| formula | space group | system | method | ionization energy [eV] |
|---|---|---|---|---|
| Mg₂SeTe(110) | I4̄2d, #122 | 17.5 Å thick layer | DFT (PBEsol) | 5.99 |
| In₄GaP₃As₂(100) | Imm2, #44 | 6.2 Å thick layer | DFT (PBEsol) | 5.16 |